Calculated properties

[HSEsol] CsLa3O5 in Pnma: formation enthalpy = -3.1 eV per atom